[r²SCAN] ScMg2Rh5P2 (P4/mbm): formation energy = -0.8 eV per atom
[r²SCAN] CoPt5Cu4 (P4/mmm): formation energy = -0.2 eV per atom
[r²SCAN+rVV10] C8H12O2 (P-1): formation energy = -0.3 eV per atom
[r²SCAN] tricalcium uranate (Ca3UO6) (P2_1/c): formation energy = -3.4 eV per atom [experiment: Ca3UO6 (phase not stated): formation enthalpy -3305.4 kJ/mol (298.15 K, solution calorimetry)]